Computed values

* a-TiO2 with an OH site density of 4.1 sites/nm², reaction O-[C4H12NSi]* + Ru(EtCp)2 → O-Ru(EtCp)* + [C4H12NSi]EtCp* (Ru(EtCp)2 = bis(ethylcyclopentadienyl)ruthenium) at a full inhibitor layer of bis(dimethylamino)dimethylsilane (bound by SiMe2(NMe2)2 + H* → SiC4H12N* + C2H7N; 2.0 per nm²), less one molecule per cell,, 1.46 nm² supercell: r²SCAN+rVV10 (remark: an unconfirmed saddle; one patch of a glass that a learned potential made) reacting Si–C bond distance at the saddle point 2.24 angstrom, reacting Ru–O bond distance at the saddle point 2.61 angstrom, reacting Si–O bond distance at the saddle point 1.75 angstrom, smallest of 5 reacting Ru–C interatomic distances at the saddle point 2.14 angstrom, TS Ru–C distance (reacting, longest of 5) 2.50 angstrom
* reactant complex (RC) for HfI4 + SiH3OH → Hf(OSiH3)I3 + HI in the gas phase, singlet; second reactant: a molecular model of a lone silanol, in its smallest model; surface modeled: silica: PBE0-D3(BJ)//ωB97X-D3(BJ) (remark: not checked against measurements) H − H(separated reactants) at 298 K -59.1 kJ/mol
* monoclinic (P21/c) HfO2 with Al on 6.25% of the cation sites and Nb on 6.25% of the cation sites, clamped to the polar phase's (001) plane at +2% biaxial strain, in its own lowest orientation, one quasi-random Hf28Al2Nb2O64 cell: LDA (remark: not checked against measurements) average low-frequency dielectric constant at constant strain 18.3, static relative permittivity perpendicular to the film, strain fixed, long and twofold axes in-plane 20.8, average high-frequency dielectric constant ε∞ 5.03, smallest principal component of the clamped static dielectric tensor 15.3, intermediate principal static dielectric constant (strain-clamped) 18.7, ε_max^S (static, largest principal value) 20.9
* amorphous InGaZnO_x (In/Ga/Zn molar ratio 5/1/3), O atom (bonded to 3 In; 3.75 Å from the defect) at interstitial H (charge +1; as a hydroxyl; nearest metals In at 2.6 Å, Zn at 2.6 Å, In at 2.6 Å, In at 2.6 Å and In at 2.7 Å): LAK on r²SCAN geometries (remark: such values missed their lab check; a learned potential made the glass) nuclear quadrupole coupling constant C_Q of ¹⁷O 5.03 MHz
* HBr adsorbed on bare Rh(111), coverage 1.01 per nm², reacted: split into Br (on Rh) and H (on Rh), 1 Br-H bond opened: r²SCAN+rVV10 (remark: this method missed its lab check; other products may be lower) reactive adsorption energy relative to the gas-phase molecule (negative = exothermic) -2.50 eV
* pristine RuAl (110) facet, surface Ru atom (bonded to 6 Al and 4 Ru, and to C and Ga of the adsorbate; 0.2 Å above the adsorbate-free surface's top heavy atom) beside reacted GaMe3 (split into CH3Ga (on Ru), CH3 (on Ru) and CH3 (on Al and Ru)), at a coverage of 1.00/nm²: PBEsol ΔSCF on r²SCAN+rVV10 geometries (remark: its lab check passed, but had no case like this; its calibration, in a metal, may not carry over; other products may be lower) Ru 3d5/2 binding energy (referenced to the Fermi level, calibrated to one measured line) 278.98 eV
* zinc-blende AlP [F-43m], B on P's site: r²SCAN (remark: the spin is unsure) number of unpaired electrons in the -1 charge state 1, number of unpaired electrons in the -2 charge state 0.0, μ_B in the PAW sphere at defect charge state q = -1 0.23 Bohr magnetons
* clean Ta-terminated θ-TaN(0001) surface with an adsorbed Pt_5 cluster, lowest-energy structure found, unreacted with the surface: RPBE (remark: the same calculation in r2SCAN+rVV10 missed its lab check) island binding energy per atom with respect to well-separated adatoms (> 0 if bound) -0.12 eV, ΔE for detaching one adatom to infinite separation on the surface -0.14 eV, energy per metal atom referenced to the bulk phase of the metal -1.55 eV, binding energy per atom relative to free atoms (positive = bound) 6.37 eV, E_3 + E_2 − EN (adsorbed clusters, N the total number of atoms) -0.03 eV
* surface reaction Al(N(CH3)2)3Cl(ads) → Al(N(CH3)2)3(ads) + Cl(ads) on RhAl(110) with mixed Al/Rh termination: harmonic transition-state theory on rev-vdW-DF2 (remark: this method missed its lab check on barriers) log10 of the forward rate coefficient in s⁻¹ at 200 °C 4.0, log10 of the forward rate coefficient in s⁻¹ at 300 °C 5.8, log10 of the forward rate coefficient in s⁻¹ at 400 °C 7.0, log10 of the reverse rate constant in s⁻¹ at 300 °C, per site at unit coverages 1.8
* bare Cu(111), bis(cyclopentadienyl)ruthenium adsorbed on a full inhibitor layer of acetic acid (bound by AcOH → C2H3O2* + ½ H2; 6.7 per nm²), less one molecule per cell,, 1.48 nm² cell: transition-state theory on optB88-vdW//r²SCAN+rVV10 (remark: not checked against measurements; with estimated vibrations) kB T² d ln k_des/dT for molecular desorption at 250 °C 0.62 eV, log10 of the molecular desorption rate constant in s⁻¹ at 150 °C 8.8, log10 of the molecular desorption rate constant in s⁻¹ at 250 °C 10.3, log10 of the molecular desorption rate constant in s⁻¹ at 350 °C 11.2
* aqueous oxidation of the Si-Si bond of SiF-Si at a corner of a ten-atom cage cut from silicon and capped with H, as on a (111) face (a cluster model of silicon) by HO2⁻, reactants plus 3 explicit H2O, etchant conc. 1 M, multistep oxidative route: LC-ωPBE-D3(BJ)/SMD//B3LYP-D4 (remark: this method missed its lab check; the change with temperature is unreliable) log10 k (Eyring, per bond, k in s⁻¹, 80 °C, 1 M etchant) -0.8
* YAl3N4 [Cm], Cr on Al's site, an ordered alloy, on the 2a site with 4 N neighbours at a mean 1.95 Å: r²SCAN with HSE06 band edges (remark: this method missed its lab check) q_max (stable charge states) 3 e, lowest stable net charge -1 e
* InP [F-43m], Sc on In's site at the coherent twin boundary on (111), a rotation twin, charge 0: HSE06 on r²SCAN geometries (VASP) (remark: not checked against measurements) E_seg at the site nearest the fault plane, negative for binding -0.029 eV
* gas-phase reaction cyclo[CH2CH2CH2CHCH] → cyclo[CH2CHCH2CHCH] + H: a collision-limit estimate on CCSD(T)//PBE0-D3(BJ) with Lindemann falloff (remark: not checked against measurements) upper bound on the rate constant as log10(k/s⁻¹), 300 °C, 100 Pa N2 -20.0
* beta-silicon nitride, Cr incorporated on the Si sublattice (CrSi), μi = μi(pure element) for every species: HSE06 (remark: a hybrid suits this metal reservoir poorly; not checked against measurements) defect formation energy E^f for a mid-gap Fermi level 2.71 eV, defect charge state q (EF at midgap) -1 e, E_f(q = +1, EF = E_VBM) 2.53 eV, E_f(q = 0, EF = E_VBM) 3.04 eV, E_f(q = -1, EF = E_VBM) 5.59 eV, E_f(q = -2, EF = E_VBM) 9.75 eV
* InGaZnO4 with an amorphous structure, In atom (neighbours O at 2.07, 2.09, 2.18, 2.23 and 2.59 Å; H at 1.83 Å; nearest metal Ga at 3.11 Å; 1.83 Å from the defect) at interstitial H (charge -1; as H on metal; nearest metals In at 1.8 Å, Zn at 2.0 Å, In at 2.2 Å, In at 2.7 Å and Zn at 2.8 Å): HSE06 on r²SCAN geometries (remark: such values missed their lab check, which had only other elements; a learned potential made the glass; usually not the lowest form at this charge; the sign means little, as η is near 1) nuclear quadrupole interaction constant C_Q(¹¹⁵In) 297 MHz, quadrupolar asymmetry 0.90